Simulation summary

r2SCAN run on AcInTeO6 (P-31c) finished: distance to the next valence band = 0.00 eV
r2SCAN run on monoclinic CsBeH₃ (cesium beryllium hydride) (C2/m, monoclinic) finished: distance to the next valence band = 0.57 eV
r2SCAN+rVV10 run on Sr14Sn3As12 (R3) finished: distance to the next valence band = 0.00 eV
r2SCAN+rVV10 run on rhombohedral KSeH (R3m, rhombohedral) finished: distance to the next valence band = 0.00 eV
r2SCAN+rVV10 run on triclinic P₄O₇S (P1̄, triclinic) finished: distance to the next valence band = 0.00 eV
r2SCAN+rVV10 run on triclinic C₁₇H₉ClO₃ (P1̄, triclinic) finished: distance to the next valence band = 0.02 eV
r2SCAN run on GaF2 (C2/c) finished: distance to the next valence band = 1.33 eV
r2SCAN run on cubic K₂CuRhCl₆ (potassium copper rhodium chloride) (Fm3̄m, cubic) finished: distance to the next valence band = 0.00 eV
r2SCAN+rVV10 run on monoclinic CsNaTlBr₃ (cesium sodium thallium bromide) (P2₁/m, monoclinic) finished: distance to the next valence band = 0.00 eV
r2SCAN+rVV10 run on K3IrCl6 (P21/c) finished: distance to the next valence band = 0.00 eV
r2SCAN run on rhombohedral calcium titanate (CaTiO₃) (R3̄, rhombohedral) finished: distance to the next valence band = 0.03 eV
r2SCAN+rVV10 run on orthorhombic antimony selenoiodide (SbSeI) (Pnma, orthorhombic) finished: distance to the next valence band = 0.00 eV
r2SCAN+rVV10 run on trigonal SrCd₂Cl₆ (strontium cadmium chloride) (P3̄1m, trigonal) finished: distance to the next valence band = 0.00 eV
r2SCAN run on trigonal Na₂TeF₆ (P3̄1m, trigonal) finished: distance to the next valence band = 2.61 eV
r2SCAN+rVV10 run on tetragonal CsRbK₂H₄ (cesium rubidium potassium hydride) (I4/mmm, tetragonal) finished: distance to the next valence band = 0.07 eV
r2SCAN+rVV10 run on orthorhombic Sr₂MgBi₂ intermetallic (Cmc2₁, orthorhombic) finished: distance to the next valence band = 0.01 eV